1. Mg/Ta-substituted BaTiO3 in the perovskite structure (1 Ti-site Mg and 2 Ti-site Ta per 8 f.u.), single-domain Cm phase, lowest-energy configuration sampled, clamped at its stress-free lattice, 0 K, pseudocubic axes ordered a ≤ b ≤ c: PBEsol (remark: the same calculation in r2SCAN+rVV10 missed its lab check; the cell is polar, so this may be a frozen ferroelectric's response) lowest principal static permittivity 53.8, middle principal static permittivity 73.0, highest principal static permittivity 74.0
2. ordered In0.125Al0.875N (space group Cm), B on the N site, chemically ordered alloy, 2a site, 4 Al neighbors, mean bond length 1.94 Å: DD-RSH-CAM zero phonon line (electron capture at charge +1) 2.87 eV, relaxation energy (electron capture at charge +1) 0.83 eV, mean phonon energy (electron capture at charge +1) 66 meV, lower bound on the Huang Rhys factor (electron capture at charge +1) 12.6, classical barrier to nonradiative capture (electron capture at charge +1) 1.26 eV, emission peak if radiative (electron capture at charge +1) 2.04 eV
3. perovskite (SrTiO3)_4 containing 3 substitutional Ba at Sr positions, lowest arrangement found, (110) film at -2% biaxial strain, space group Pmm2, pseudocubic axes a ≤ b: PBEsol (remark: not checked against measurements; for one orientation of the dopants; omits the quantum motion that keeps real SrTiO3 non-polar; includes local shifts around the defects) mean polar displacement of Ti along a 0.098 Å, mean polar displacement of Ti along b 0.098 Å, mean polar displacement of Ti along c 0.000 Å
4. TiN(111), with a full layer of O in the places of the next N, and H on one O in three, carrying the product of O-H* + RuCp2 → O-Ru(C5H5)* + CpH, reaction Ru(C5H5)* + H2 → RuH* + CpH, 0.93 nm² cell, gas at 10 Pa: transition-state theory on optB88-vdW//r²SCAN+rVV10 (remark: not checked against measurements; a higher saddle may lie on the way; an unconfirmed saddle; its electronic state is in doubt; the saddle covers only an earlier part of the step; with estimated vibrations) log10 of the net rate per site in s⁻¹, ignoring competing reactions (150 °C) -28.1, log10 of the net rate per site in s⁻¹, ignoring competing reactions (250 °C) -21.4, log10 of the net rate per site in s⁻¹, ignoring competing reactions (350 °C) -16.9, log10 of the net rate per site in s⁻¹, ignoring competing reactions (450 °C) -13.7
5. Ruddlesden-Popper Ca4Ti3O10, stress-free, space group P21/c: PBEsol (remark: not checked against measurements; the Ruddlesden-Popper cell can't hold tilts that may lower it) lowest zone-center optical phonon (34-atom cell, no LO-TO splitting) 61 cm-1, highest zone-center optical phonon (34-atom cell, no LO-TO splitting) 792 cm-1
6. non-crystalline Al2O3 with 7.2 surface OH groups per square nanometer, reaction [C2F3O2]* + MoO2Cl2 → Cl* + [C2F3O2]MoO2Cl* at a full inhibitor layer of CF3COOH (bound by CF3COOH + OH* → C2O2F3* + H2O; 3.6 per nm²), less one molecule per cell,, supercell area 1.11 nm², p_gas = 10 Pa: transition-state theory on rev-vdW-DF2//r²SCAN+rVV10 (remark: not checked against measurements; one patch of a glass that a learned potential made; the slab has a lower form; with estimated vibrations) log10 of the rate constant of the reaction from the adsorbed state in s⁻¹ (400 °C) 0.9
7. amorphous Si3N4 with 4.3 NH2 and 4.3 NH per nm², reaction OctSH → C8H17S* + H* (by S-H scission, opening one of the surface's Si-N bonds; OctSH = 1-octanethiol), 2.33 nm² cell: optB88-vdW//r²SCAN+rVV10 (remark: r2SCAN+rVV10 missed its lab check on barriers; its edge-sharing tetrahedra may be unusually reactive; one patch of a glass that a learned potential made; the slab has a lower form) activation barrier (from the adsorbed state) 1.03 eV, transition-state energy (relative to the separated reactants) -0.20 eV
8. Mo_Ni in a-Ni60Nb40, averaged over the different sites: PBEsol on r²SCAN geometries (remark: not checked against measurements; a learned potential made the glass; only 2 sites gave a value) substitution energy (against bulk Mo and bulk Ni) 1.10 eV
9. oxygen vacancy (V_O) close to the interface of arsenic-terminated In0.5Ga0.5As(001) with Al2O3, 1.0 Å into the amorphous Al2O3 from interface 1, the upper As-terminated (001) face of In0.5Ga0.5As against Al2O3: HSE06 (remark: one site in one model; shallow levels aren't counted; includes a wider rearrangement of the stack) stable charge across the gap of In0.5Ga0.5As 0.00 e
10. Si-terminated hexagonal MoSi2(10-11) with adsorbed CH3CH2CH2C: rev-vdW-DF2 net Bader charge on the adsorbate -1.50 e, work function change on adsorption (one adsorbate per 1.07 nm²) -0.29 eV, highest harmonic wavenumber of the adsorbate 3003 cm-1
11. amorphous form of Ga2O3, O atom (of those within 4 Å) whose 1s level changes most at an O vacancy holding one H (charge -1; with two electrons trapped on metals): r²SCAN ΔSCF (remark: not checked against measurements; a learned potential made the glass; some sites include a lasting rearrangement of the glass; most sites are probably less stable than at charge +1) scatter (1σ) of the core-level O 1s binding-energy shift (over 12 sites) 0.57 eV
12. 4H-polytype SiC(11-20) otherwise covered by H, reaction SiHCl3(g) → SiHCl2* + Cl* (dissociative adsorption; SiHCl2 goes to the C atom and Cl to the Si atom) at two bonded surface atoms (bare Si and bare C), 1.07 nm² simulation cell: rev-vdW-DF2//r²SCAN+rVV10 (remark: r2SCAN+rVV10 missed its lab check on barriers) activation barrier (from the adsorbed state) 0.08 eV, transition-state energy (relative to the separated reactants) -0.40 eV, reverse barrier 1.86 eV, overall barrier (largest rise from any state to a later one) 0.08 eV
13. anosovite-type tantalum(V) nitride, Cu on the Ta site, 8f Wyckoff site, 6 N neighbours, mean distance 2.09 Å: r2SCAN Bader charge of the Cu atom (defect charge +2) 1.09 e, Bader charge of the Cu atom (defect charge +1) 1.02 e, Bader charge of the Cu atom (defect charge -3) 1.03 e, Bader charge of the Cu atom (defect charge -4) 0.81 e
14. aqueous ligand exchange [La(H2O)9]³⁺ + C2O4²⁻ → [La(C2O4)(H2O)6]⁺ + 3 H2O, ligand, in any protonation state: oxalate: ωB97M-V/SMD//B3LYP-D4 with 12 explicit outer waters (remark: this method missed its lab check; the method's mean absolute error on like measurements is 1.8 log units) log10 of the binding constant at 25 °C 6.4, standard Gibbs energy of reaction at 25 °C -36.6 kJ/mol
15. m-HfO2 (P21/c), in-plane lattice fixed to the polar phase's (011) plane at -2% biaxial strain, most stable orientation of this phase: r2SCAN (remark: not checked against measurements) energy relative to the polar Pca21 film -58.7 meV per formula unit
16. methylated amorphous SiO2 (a model of SiOCH), with 2.8 Si-CH3 and 1.4 OH per nm², tricarbonyl(1,3-cyclohexadiene)ruthenium adsorbed on a full inhibitor layer of acetic acid (bound by AcOH + OH* → C2H3O2* + H2O; 0.7 per nm²), 1.45 nm² cell: ωB97M-V//r²SCAN+rVV10 (remark: not checked against measurements; one patch of a glass that a learned potential made; the slab may have a lower form) molecular adsorption energy (negative if bound) -0.63 eV
17. non-crystalline Ta2O5 with 4.7 surface OH groups per square nanometer, reaction O-H* + Hf(MeCp)2Me2 → O-Hf(MeCp)Me2* + MeCpH (Hf(MeCp)2Me2 = dimethylbis(methylcyclopentadienyl)hafnium), supercell area 1.27 nm², p_gas = 10 Pa: transition-state theory on HSE06-D3(BJ)//r²SCAN+rVV10 (remark: r2SCAN+rVV10 missed its lab check on sticking probabilities; one patch of a glass that a learned potential made; the slab has a lower form; with estimated vibrations) log10 of the net rate per site in s⁻¹, ignoring competing reactions (150 °C) -4.3, log10 of the net rate per site in s⁻¹, ignoring competing reactions (250 °C) -1.3, log10 of the net rate per site in s⁻¹, ignoring competing reactions (350 °C) -0.8, log10 of the net rate per site in s⁻¹, ignoring competing reactions (450 °C) -0.9
18. Si (silicon) (space group Fd-3m), ordered alloy with Zn on 1 of 16 Si sites, F-43m Si15Zn cell, zero net charge, [111] tensile loading, transverse and shear stresses relaxed: r2SCAN true tensile stress (at 1% tensile strain) 1.35 GPa, true tensile stress (at 2.5% tensile strain) 3.07 GPa, true tensile stress (at 5% tensile strain) 5.96 GPa, true tensile stress (at 7.5% tensile strain) 9.39 GPa, true tensile stress (at 10% tensile strain) 12.8 GPa, true tensile stress (at 12.5% tensile strain) 15.8 GPa
19. isolated system of one neutral tin atom and one neutral antimony atom, b = 0 trajectory on the lowest electronic state found, as a function of relative translational energy: scalar-relativistic LDA (remark: not checked against measurements) distance of closest approach (at 1 eV) 1.962 Å, distance of closest approach (at 3 eV) 1.887 Å, distance of closest approach (at 10 eV) 1.726 Å, distance of closest approach (at 30 eV) 1.508 Å, distance of closest approach (at 100 eV) 1.235 Å, distance of closest approach (at 300 eV) 0.992 Å
20. tetragonal (P42/nmc) Hf0.5Zr0.5O2 doped with 9.38 at.% Ti (cation basis), σ = 0, single SQS configuration, Zr15Hf14Ti3O64: r²SCAN+rVV10 (remark: not checked against measurements; the tetragonal cell is distorted, and is tetragonal only on average) Hill bulk modulus 88 GPa, Hill shear modulus 34 GPa
21. gas-phase reaction Si(CH3)2(N(CH3)2)2 + Si(CH3)(OSiH3)3 → Si(CH3)3(N(CH3)2) + Si(OSiH3)3(N(CH3)2), second reactant: a molecular model of a methyl; surface modeled: a low-k organosilicate: ωB97M-V//ωB97X-D3(BJ) Eckart tunneling factor at the highest transition state (100 °C) 1, Eckart tunneling factor at the highest transition state (200 °C) 1, Eckart tunneling factor at the highest transition state (300 °C) 1, Eckart tunneling factor at the highest transition state (400 °C) 1
22. Si0.5Ge0.5(100)-(2×1), with one H on each dimer atom, after adsorbing 3.3 HCl per nm², reaction HCl(g) → HCl(surface, split or whole), 1.23 nm² cell: RPBE//r²SCAN+rVV10 (remark: r2SCAN+rVV10 missed its lab check on metals; a rebuilt layer, which a real surface needn't reach; one random arrangement of the alloy) mean reaction energy (from zero up to this coverage) -0.36 eV, mean reaction energy (from 2.4 per nm² up to this coverage) -0.08 eV
23. amorphous In-Ga-Zn-O (In:Ga:Zn = 2:1:1), 18 Zn atoms, pristine, quenched model 3: r²SCAN with semicore states (remark: such values missed their lab check; a learned potential made the glass) mean size of the quadrupole coupling C_Q of ⁶⁷Zn (over all) 23.3 MHz, mean size of the quadrupole coupling C_Q of ⁶⁷Zn (over the 15 bonded to 4 O) 21.3 MHz
24. amorphous In-Ga-Zn-O (In:Ga:Zn = 3:1:1), In atom (bonded to 6 O; 3.91 Å from the defect) at interstitial H (charge -1; as H on metal; nearest metals In at 1.9 Å, In at 2.1 Å, In at 2.9 Å, In at 3.2 Å and In at 3.7 Å): HSE06 on r²SCAN geometries (remark: such values missed their lab check, which had only other elements; a learned potential made the glass; usually not the lowest form at this charge; includes a lasting rearrangement of the glass; the sign means little, as η is near 1) quadrupole coupling C_Q of ¹¹⁵In 142 MHz
25. oxygen vacancy near the a-SiO2/a-InGaZnO4 interface (model 2), 4.4 Å deep in the a-SiO2 layer measured from interface 2, bonded to 2 Si: TASK (remark: one site in one model; shallow levels aren't counted) stable charge with the Fermi level at the VBM of amorphous InGaZnO4 2 e, stable charge with the Fermi level at the CBM of amorphous InGaZnO4 0.00 e
26. amorphous SiO2 with a monoclinic HfO2(001) overlayer, Si atom (bonded to 4 O at 1.59 to 1.66 Å; 1.5 Å from the defect's centre; 1.0 Å into the amorphous SiO2 from the interface) at an O vacancy (charge +2; 0.2 Å into the monoclinic HfO2 from the interface) in a stack: r²SCAN ΔSCF on HSE06 geometries (remark: atoms' shifts narrowly missed their lab check; one small model of the interface; includes a wider rearrangement of the stack; atoms move off their sites; the defect has rebonded away from its first site; not converged with the cell's size; the frozen core made Si's shifts 12% too large in test molecules) core-level Si 2p binding-energy shift (relative to the same atom without the defect) 0.52 eV
27. the reactant complex of the gas-phase abstraction Mo(N(CH3)2)4 + H → Mo(CH3NCH2)(N(CH3)2)3 + H2, doublet: r²SCAN-D4//ωB97X-D3(BJ) (remark: not checked against measurements) enthalpy at 298 K relative to the separated reactants -172.4 kJ/mol
28. Aurivillius-phase SrBi2Ta2O9 (space group Cmc21), Ca on Sr's site, with the pure elements as reservoirs: HSE06 (remark: not checked against measurements) formation energy with Fermi level in mid gap 0.09 eV, most stable charge with Fermi level in mid gap 0.00 e, formation energy with Fermi level at valence band top (charge 0) 0.09 eV
29. Cu (space group Fm-3m), solute Ag on the (111) surface, unreconstructed, with the B step (close-packed, with a triangular microfacet), on the vicinal (332) surface with terraces 11.7 Å wide, one Ag per 7.6 Å of step, with Ag in place of a top-layer Cu atom in the terrace's middle: PBEsol (remark: converged only to about 0.04 eV) change in the work function from the clean surface's 0.03 eV
30. OH on the bare Cu2O(111) surface, molecularly adsorbed at 0.81 per nm²: HSE06-D3//r²SCAN+rVV10 (remark: not checked against measurements; the gap nearly closes, so it's sensitive to the cell and method; distant slab atoms move, so it may depend on the cell's size; the surface is metastable, as it has a lower form) adsorption energy (negative if bound) -2.93 eV
31. WP2 (tungsten diphosphide) (space group Cmc2_1), DFT-r2SCAN optimised structure, a0 < c0 < b0: r2SCAN product ρλ of resistivity and mean free path (constant mean free path, along a) 38.2 ×10⁻¹⁶ Ω m², product ρλ of resistivity and mean free path (constant mean free path, along b) 75.1 ×10⁻¹⁶ Ω m², product ρλ of resistivity and mean free path (constant mean free path, along c) 31.0 ×10⁻¹⁶ Ω m², product ρλ of resistivity and mean free path (constant mean free path, from the conductivity's mean over directions) 41.8 ×10⁻¹⁶ Ω m²
32. amorphous InGaZnO4 generated with a cooling rate of 3 K/ps, Ga atom (bonded to 4 O; 2.57 Å from the defect) at interstitial H (charge +1; as a hydroxyl; nearest metals Ga at 2.5 Å, Ga at 2.6 Å, In at 2.6 Å, In at 2.7 Å and In at 2.7 Å): r2SCAN (remark: not checked against measurements; a learned potential made the glass; without the cell's charged background, about 0.2 eV higher per unit of positive charge; with the core hole its sign may differ) initial-state Ga 1s binding-energy shift (relative to its element's mean in the defect-free film) 0.17 eV, initial-state Ga 1s binding-energy shift (relative to the same atom without the defect) 0.00 eV